Simulation summary

r2SCAN+rVV10 run on polar orthorhombic (Pca21) HfO2 with Sc on 6.25% of the cation sites and Mo on 3.12% of the cation sites, stress-free, one quasi-random Hf29Sc2MoO64 cell finished: effective number of nearest neighbors of O = 3.4, average bond length of O = 2.119 angstrom
r2SCAN+rVV10 run on P21/c-phase Hf₀.₅Zr₀.₅O₂ with 3.12% of the cation sites taken by Y and 1.56% of the anion sites taken by F, stress-free, Zr₁₆Hf₁₅YO₆₃F SQS supercell, one configuration finished: effective number of nearest neighbors of O = 3.4, average bond length of O = 2.137 angstrom, effective number of nearest neighbors of F = 2.9, average bond length of F = 2.193 angstrom
r2SCAN+rVV10 run on ZrO₂, tetragonal, S.G. P42/nmc, cation sites 3.12% Ge and 3.12% Ce, stress-free, Zr₃₀GeCeO₆₄ SQS supercell, one configuration finished: effective number of nearest neighbors of O = 3.2, average bond length of O = 2.135 angstrom
r2SCAN+rVV10 run on polar orthorhombic Hf₀.₅Zr₀.₅O₂ with Ti substituting for 12.5% of the cations, on a (001) polar-phase template at 0% epitaxial strain, in its own energetically favored orientation, one Hf₁₄Zr₁₄Ti₄O₆₄ quasirandom configuration finished: effective number of nearest neighbors of O = 3.3, average bond length of O = 2.113 angstrom
r2SCAN+rVV10 run on HfO₂, tetragonal, S.G. P42/nmc, cation sites 6.25% Si and 6.25% Sn, stress-free, Hf₂₈Si₂Sn₂O₆₄ SQS supercell, one configuration (remark: the tetragonal cell is distorted, and is tetragonal only on average) finished: effective number of nearest neighbors of O = 2.9, average bond length of O = 2.062 angstrom
r2SCAN+rVV10 run on zinc-blende-type Zn₀.₆₇Mg₀.₃₃O alloyed with Ga, with cation-site fractions of 8.33% Ga and 4.17% compensating vacancies, stress-free, Zn₂₆Mg₁₆Ga₄O₄₈ SQS supercell, one configuration finished: effective number of nearest neighbors of O = 3.8, average bond length of O = 1.951 angstrom
r2SCAN+rVV10 run on HfO₂, tetragonal, S.G. P42/nmc, cation sites 3.12% Ca and 6.25% Ta, stress-free, Hf₂₉Ta₂CaO₆₄ SQS supercell, one configuration (remark: the tetragonal cell is distorted, and is tetragonal only on average) finished: effective number of nearest neighbors of O = 3.4, average bond length of O = 2.131 angstrom
r2SCAN+rVV10 run on ZrO₂:Sr,Nb (6.25 and 12.5 cat%, respectively) in the monoclinic P21/c phase, stress-free, Zr₂₆Nb₄Sr₂O₆₄ SQS supercell, one configuration finished: effective number of nearest neighbors of O = 3.3, average bond length of O = 2.129 angstrom
r2SCAN+rVV10 run on silicon-doped o-Hf₀.₇₅Zr₀.₂₅O₂ (Pbcn), dopant content 3.12% of cation sites, stress-free, Hf₂₃Zr₈SiO₆₄ SQS supercell, one configuration finished: effective number of nearest neighbors of O = 2.9, average bond length of O = 2.069 angstrom
r2SCAN+rVV10 run on antipolar orthorhombic (Pbca) Hf0.5Zr0.5O2 with Si on 6.25% of the cation sites and uncompensated vacancies on 1.56% of the O sites, stress-free, one quasi-random Hf15Zr15Si2O63 cell finished: effective number of nearest neighbors of O = 3.2, average bond length of O = 2.089 angstrom
r2SCAN+rVV10 run on zinc-blende-type Zn₀.₆₇Mg₀.₃₃O alloyed with Ce, with cation-site fractions of 4.17% Ce and 4.17% compensating vacancies, stress-free, Zn₂₈Mg₁₆Ce₂O₄₈ SQS supercell, one configuration finished: effective number of nearest neighbors of O = 3.8, average bond length of O = 1.971 angstrom
r2SCAN+rVV10 run on polar orthorhombic Hf₀.₅Zr₀.₅O₂ (space group 29) with cation-site Ba at 3.12% and compensating O vacancies on 1.56% of the O sublattice, on a (111) polar-phase template at -3% epitaxial strain, in its own energetically favored orientation, one Zr₁₆Hf₁₅BaO₆₃ quasirandom configuration finished: effective number of nearest neighbors of O = 3.3, average bond length of O = 2.115 angstrom
r2SCAN+rVV10 run on (Al, W):ZrO₂, antipolar orthorhombic Pbca, Al/(all cations) = 6.25%, W/(all cations) = 3.12%, stress-free, Zr₂₉Al₂WO₆₄ SQS supercell, one configuration finished: effective number of nearest neighbors of O = 3.3, average bond length of O = 2.121 angstrom